DFT results

Formula & System & Functional & Remark & ΔE_ZPE (free gas + empty glass → pre-reactive complex) [eV] & ZPE correction to ΔE_rxn (relative to the separated gas molecule and glass) [eV] \\
\hline
a-SiCN:H with 39 at.% H (modeled as Si36N22C28H54) & reaction Si-C + HBr → Si-Br + H-C of one molecule with one Si-C bond, at one 1.89 Å bond picked for a low transition state, with the attacked Si bonded to 1 H, 2 N and 1 C, and the leaving C to 1 H and 3 Si at angles of 99°, 112° and 124° to the bond & r²SCAN+rVV10 & the glass is a bond-switching model & 0.03 & 0.17 \\